formula	system	theory	remark	transition-state interatomic distance of the Sn–N bond broken in the reaction [Å]	lower-bound estimate of the transition structure's imaginary frequency [cm-1]
hydroxylated β-Ga2O3(010) with 5.8 terminal and 5.8 bridging OH/nm²	reaction O-Sn(NMe2)3* + H2O → O-Sn(NMe2)2(OH)* + HNMe2 (co-reactant's ligand exchange; following O-H* + Sn(NMe2)4 → O-Sn(NMe2)3* + HNMe2; the grafted Sn is bonded to one O and one OH of the surface), lateral cell area of 1.37 nm²	r2SCAN+rVV10	the reference surface relaxed to a lower form; the saddle may be that of another motion	2.06	231